Computed values

| Crystal | Symmetry | System | Theory | Remark | Work function Φ [eV] | expt. |
|---|---|---|---|---|---|---|
| hexagonal UPt3 | - | (0001) face, t_film = 7.4 Å | rVV10 | - | 4.68 | - |
| TiVGe | P4/nmm | (001) surface, 14.0 Å film | DFT-LDA | doubtful | 3.33 | - |
| AgCu | P4/nmm | (001) surface, 14.0 Å film | r2SCAN+D3(BJ) | - | 4.25 | - |
| tetragonal ordered YIn0.2Al0.8 | P4/mmm, no. 123 | (110) face, t_film = 5.1 Å | GGA-PBEsol | - | 3.14 | - |
| tetragonal Ba1 Ga2 Mg1 Zn1 | I-4m2, no. 119 | (100) face, t_film = 6.8 Å | r²SCAN | - | 3.17 | - |
| tetragonal N4 V3 W3 | P4mm, no. 99 | (110) face, t_film = 6.1 Å | r2SCAN+SOC | - | 3.83 | - |
| Bi1 Ca1 Pd1 | - | (110)-oriented slab, ca. 7 Å thick | GGA-PBEsol | - | 3.66 | - |
| monoclinic At1 Ba2 N2 | C2/c, no. 15 | (010) face, t_film = 6.6 Å | HISS | - | 1.72 | - |
| orthorhombic As3 Cu1 Ge2 | Imm2, no. 44 | (010) face, t_film = 11.8 Å | r2SCAN+SOC | - | 4.72 | - |
| Al2Cu | - | (010) film, about 8 Å thick ({110} on the underlying cubic axes), with Co for the outermost Cu | rev-vdW-DF2 | - | 4.27 | - |
| cubic In2 Ir1 Rh1 | Fm-3m, no. 225 | (110) face, t_film = 9.1 Å | r2SCAN+SOC | - | 4.78 | - |
| Cs2VCl4Br2 | I4/mmm | (100) surface, 11.0 Å film | GGA-PBEsol | - | 5.51 | - |
| rutile vanadium(IV) oxide | P4_2/mnm, no. 136 | (110) face, t_film = 6.4 Å | r2SCAN+D3(BJ)-ATM | - | 5.54 | VO2 (P21/c): work function 4.81 eV |
| Au2 In1 Ni1 | - | (100)-oriented slab, approximately 8 Å in thickness, {110}-oriented with respect to the parent tetragonal axes | vdW-DF-C09 | - | 4.75 | - |
| Ca3Pd2Ga3Ge | P-62m | (10-10) surface, 18.8 Å film | DFT-LDA | - | 2.56 | - |
| Hf3 Pd1 Ru2 | - | (101)-oriented slab, parent-cubic {310} orientation, with a thickness of about 12 Å | r²SCAN | - | 3.69 | - |
| hexagonal Ca1 Cu6 Y2 | P6/mmm, no. 191 | (10-10) face, t_film = 12.5 Å | AM05 | - | 3.18 | - |
| monoclinic Ac2 Cu2 O5 | C2/m, no. 12 | (100) face, t_film = 12.7 Å | HSE | - | 4.03 | - |
| Cr1 In1 S3 | - | Sb dopant on a S site (Sb_S) (next to 1 Cr and 2 In) in a sheet, substituted fraction x = 1/12 | LDA+U | doubtful | 5.92 | - |
| La2RhSe | R-3m | (11-20) surface, 4.1 Å film | r2SCAN+SOC | - | 2.86 | - |
| monoclinic Ge1 Se1 Te1 | C2/m, no. 12 | nanosheet, layer count 2 | HSE06+D3(BJ) | - | 4.67 | - |
| URuB4 | Cmmm | (010) surface, 14.0 Å film | r²SCAN | - | 3.12 | - |
| tetragonal C1 N2 Nb1 Ti2 | I4mm, no. 107 | (110) face, t_film = 8.6 Å | WC | - | 3.04 | - |
| tetragonal Bi1 Ca2 Pd2 | P4/mbm, no. 127 | (100) face, t_film = 11.6 Å | v2-sregTM | - | 3.00 | - |